Calculated properties

Q: What does LAK on r2SCAN geometries give for Zn-site-doped InGaZnO4 (R3m, Nb/(Nb + Zn) = 6.25 at.%, N_Nb = 7.7×10²⁰ cm⁻³) (crystal with Ga and Zn in separate layers, periodic array of neutral dopants, at the undoped r2SCAN lattice, no spin-orbit coupling) (remark: not checked against measurements; dopant states pin the Fermi level, so the carrier count is an estimate)?
A: The mean energy of the lowest majority-spin Nb d level in the conduction band (above the valence band edge) is 3.18 eV, the bottom of the lowest majority-spin Nb d level in the conduction band (above the valence band edge) is 3.17 eV, the top of the lowest majority-spin Nb d level in the conduction band (above the valence band edge) is 3.19 eV, the filling of the lowest majority-spin Nb d level in the conduction band is 82 % and the share on Nb of the lowest majority-spin Nb d level in the conduction band is 75 %.

Q: What does LAK on r2SCAN geometries give for InGaZnO4 (R3m) with Nb on 25% of the Ga sites (3.1×10²¹ cm⁻³) (crystal with Ga and Zn in separate layers, periodic array of neutral dopants, at the undoped r2SCAN lattice, site symmetry m, no spin-orbit coupling) (remark: not checked against measurements; another form is close in energy, and other methods may prefer it; dopant states pin the Fermi level, so the carrier count is an estimate)?
A: The mean energy of the lowest majority-spin Nb d level in the conduction band (above the valence band edge) is 2.78 eV, the bottom of the lowest majority-spin Nb d level in the conduction band (above the valence band edge) is 2.72 eV, the top of the lowest majority-spin Nb d level in the conduction band (above the valence band edge) is 2.86 eV, the filling of the lowest majority-spin Nb d level in the conduction band is 100 % and the share on Nb of the lowest majority-spin Nb d level in the conduction band is 76 %.